Q: What does r2SCAN+U give for zinc-blende LiF?
A: The magnetic moment per atom is 0.00 μB/atom.

Task: estimate the DFT (r2SCAN) result for MnCo2H3 (Pmmm).
Answer: magnetic moment per atom 1.00 μB/atom

Task: estimate the DFT (PBE) result for YCoH3 (Cmcm).
Answer: magnetic moment per atom 0.00 μB/atom

Task: estimate the DFT (r2SCAN) result for LiTl2VO4 (I-4).
Answer: magnetic moment per atom 0.00 μB/atom

Task: estimate the r2SCAN+rVV10 result for ordered Cs0.625Na0.375Br (Pmmm).
Answer: magnetic moment per atom 0.00 μB/atom

Q: What does r2SCAN+rVV10 give for half-Heusler MnPdSb?
A: The magnetic moment per atom is 1.40 μB/atom.
Experimentally, MnPdSb (F-43m) has a saturation moment per atom of 1.32 μB (C1b).

Task: estimate the r2SCAN+rVV10 result for ordered MnSe0.5S0.5 (P-6m2).
Answer: magnetic moment per atom 0.00 μB/atom

Q: What does r2SCAN+D4 give for HgIBr (P21/m)?
A: The magnetic moment per atom is 0.00 μB/atom.

Task: estimate the DFT (PBE) result for MgZn(TeO3)2 (R3).
Answer: magnetic moment per atom 0.00 μB/atom

Task: estimate the DFT (r2SCAN) result for Ti4Nb13 (I4/m) (remark: the magnetic order is undecided).
Answer: magnetic moment per atom 0.07 μB/atom

Task: estimate the DFT (r2SCAN) result for Li4CuTeO6 (C2/m).
Answer: magnetic moment per atom 0.00 μB/atom

Q: What does r2SCAN+rVV10 give for h-ZrRuAs?
A: The magnetic moment per atom is 0.00 μB/atom.